Calculations on a freestanding [110]-oriented nanowire, 0.63 nm in diameter, of Ru₂Al₃ in I4/mmm (10 atoms per repeat, as Al6Ru4) with RPBE on rescaled r2SCAN geometries yield a highest atom-resolved magnetic moment of 0.38 μ_B, a lowest site magnetic moment (largest moment taken as positive) of 0.00 μ_B and a sum of local magnetic moments per 10-atom cell of 1.52 μ_B. Calculations on a free-standing (111) nanofilm (thickness 3 nm) of cobalt metal (Co) in Fm3̄m (15 atomic layers) with r2SCAN on rescaled PBEsol geometries yield a highest atom-resolved magnetic moment of 1.91 μ_B, a lowest site magnetic moment (largest moment taken as positive) of 1.87 μ_B and a sum of local magnetic moments per 15-atom cell of 28.26 μ_B. Calculations on a free-standing (110) nanofilm (thickness 0.24 nm) of ScAl in Pm3̄m (1 atomic layer) with PBEsol on rescaled r2SCAN geometries (remark: the relaxation wasn't fully converged) yield a highest atom-resolved magnetic moment of 0.16 μ_B, a lowest site magnetic moment (largest moment taken as positive) of 0.02 μ_B and a sum of local magnetic moments per 2-atom cell of 0.18 μ_B. Calculations on a free-standing (101̄1) nanofilm (thickness 1.11 nm) of titanium (Ti) in P6₃/mmc (10 atomic layers, both faces Ti-terminated and cut 0.37 Å above the next layer) with RPBE on rescaled r2SCAN geometries (remark: functionals differ widely on its moments) yield a highest atom-resolved magnetic moment of 0.92 μ_B, a lowest site magnetic moment (largest moment taken as positive) of -0.92 μ_B and a sum of local magnetic moments per 10-atom cell of 0.00 μ_B. Calculations on a free-standing (112) nanofilm (thickness 0.68 nm) of niobium monoarsenide (NbAs) in I4₁md (6 atomic layers, unlike faces with the top one Nb-terminated, with 3.2 O atoms/nm² adsorbed in an ordered layer on the top face) with r2SCAN (remark: magnetic here, unlike the bulk, perhaps spuriously; functionals differ widely on its moments) yield a highest atom-resolved magnetic moment of 0.80 μ_B, a lowest site magnetic moment (largest moment taken as positive) of -0.03 μ_B and a sum of local magnetic moments per 13-atom cell of 1.62 μ_B. Calculations on cleavage through a sheet of Pb on Ru sites in the (0001) plane of Ru in P63/mmc (3.95 Pb per nm² or 1 per 4 primitive cells of the plane, neutral cell, cut between atomic planes 2.13 Å apart) with r2SCAN (remark: r2SCAN probably overstates the clean faces' magnetism) yield a largest site magnetic moment with the two halves moved rigidly far apart of 0.72 μ_B. Calculations on a free-standing (001) nanofilm (thickness 0.59 nm) of tantalum monoarsenide (TaAs) in I4₁md (4 atomic layers, unlike faces with the top one Ta-terminated, with 8.4 H atoms/nm² adsorbed in an ordered layer on the top face) with r2SCAN (remark: magnetic here, unlike the bulk, perhaps spuriously; functionals differ widely on its moments) yield a highest atom-resolved magnetic moment of 0.34 μ_B, a lowest site magnetic moment (largest moment taken as positive) of -0.01 μ_B and a sum of local magnetic moments per 5-atom cell of 0.40 μ_B. Calculations on a freestanding [110]-oriented nanowire, 1.14 nm in diameter, of titanium monoaluminide (TiAl) in P4/mmm (indices of the four-atom cell, 18 atoms per repeat, as Al9Ti9) with r2SCAN (remark: magnetic here, unlike the bulk, perhaps spuriously; another spin state competes) yield a highest atom-resolved magnetic moment of 1.38 μ_B, a lowest site magnetic moment (largest moment taken as positive) of -1.36 μ_B and a sum of local magnetic moments per 18-atom cell of 2.99 μ_B. Calculations on a freestanding [21̄1̄0]-oriented nanowire, 0.58 nm in diameter, of tantalum heminitride (Ta₂N) in P3̄m1 (6 atoms per repeat, as Ta4N2) with PBEsol on rescaled r2SCAN geometries yield a highest atom-resolved magnetic moment of 0.51 μ_B, a lowest site magnetic moment (largest moment taken as positive) of 0.00 μ_B and a sum of local magnetic moments per 6-atom cell of 1.16 μ_B. With r2SCAN, we obtain for a freestanding [001]-oriented nanowire, 0.84 nm in diameter, of zirconium disilicide (ZrSi₂) in Cmcm (12 atoms per repeat, as Zr4Si8) (remark: magnetic here, unlike the bulk, perhaps spuriously; another spin state competes) a highest atom-resolved magnetic moment of 0.40 μ_B, a lowest site magnetic moment (largest moment taken as positive) of -0.08 μ_B and a sum of local magnetic moments per 12-atom cell of 0.52 μ_B. Calculations on (100) cleavage through a layer of substitutional Mn on Ti sites in titanium(III) nitride (TiN) in Fm3̄m (2.79 Mn per nm² or 1 per 4 primitive cells of the plane, neutral cell, cut between atomic planes 2.12 Å apart, with Ti and N outermost on both sides) with r2SCAN yield a max. atomic magnetic moment (rigid opening displacement δ = 0.25 Å) of 3.95 μ_B, a max. atomic magnetic moment (rigid opening displacement δ = 0.38 Å) of 3.96 μ_B, a max. atomic magnetic moment (rigid opening displacement δ = 0.45 Å) of 3.96 μ_B, a max. atomic magnetic moment (rigid opening displacement δ = 0.65 Å) of 3.96 μ_B, a max. atomic magnetic moment (rigid opening displacement δ = 0.9 Å) of 3.95 μ_B and a max. atomic magnetic moment (rigid opening displacement δ = 1.4 Å) of 3.93 μ_B. Calculations on cleavage along the (211) plane of elemental rhodium (Rh) in Fm3̄m (cut between atomic planes 0.78 Å apart) with r2SCAN (remark: r2SCAN probably overstates the clean faces' magnetism) yield a max. atomic magnetic moment (rigid opening displacement δ = 1.4 Å) of 0.53 μ_B, a max. atomic magnetic moment (rigid opening displacement δ = 1.9 Å) of 0.69 μ_B, a max. atomic magnetic moment (rigid opening displacement δ = 2.6 Å) of 0.76 μ_B, a max. atomic magnetic moment (rigid opening displacement δ = 3.6 Å) of 0.79 μ_B and a largest site magnetic moment with the two halves moved rigidly far apart of 0.80 μ_B. With r2SCAN, we obtain for a freestanding [110]-oriented nanowire, 1.83 nm in diameter, of ruthenium monoaluminide (RuAl) in Pm3̄m (84 atoms per repeat, as Al42Ru42) (remark: magnetic here, unlike the bulk, perhaps spuriously; functionals differ widely on its moments) a highest atom-resolved magnetic moment of 1.57 μ_B, a lowest site magnetic moment (largest moment taken as positive) of -1.57 μ_B and a sum of local magnetic moments per 84-atom cell of 0.00 μ_B. Calculations on substitutional Mo at the Σ5(310)[001] symmetric tilt grain boundary in fcc Cu (one Mo atom per 0.20 nm² of boundary, pulled along its normal at 0 K with the lateral lattice held, 40-site bicrystal 3.6 Å across at its narrowest with boundaries 12 Å apart) with r2SCAN yield a largest atomic magnetic moment (at the highest normal stress) of 2.6 μB. Calculations on a freestanding [001]-oriented nanowire, 0.58 nm in diameter, of Ru₂Si in Pnma (15 atoms per repeat, as Ru10Si5) with RPBE on rescaled r2SCAN geometries (remark: partly reconstructed from the ideal cut; functionals differ widely on its moments) yield a highest atom-resolved magnetic moment of 0.27 μ_B, a lowest site magnetic moment (largest moment taken as positive) of -0.17 μ_B and a sum of local magnetic moments per 15-atom cell of 0.70 μ_B. With PBEsol, we obtain for cleavage on the (001) plane of FePd in P4/mmm (L10 structure, cut between atomic planes 1.86 Å apart, with Fe outermost on one side and Pd on the other) a max. atomic magnetic moment (rigid opening displacement δ = 0.15 Å) of 2.91 μ_B, a max. atomic magnetic moment (rigid opening displacement δ = 0.3 Å) of 2.93 μ_B, a max. atomic magnetic moment (rigid opening displacement δ = 0.45 Å) of 2.95 μ_B, a max. atomic magnetic moment (rigid opening displacement δ = 0.6 Å) of 2.97 μ_B, a max. atomic magnetic moment (rigid opening displacement δ = 0.8 Å) of 2.98 μ_B and a max. atomic magnetic moment (rigid opening displacement δ = 1.05 Å) of 2.99 μ_B.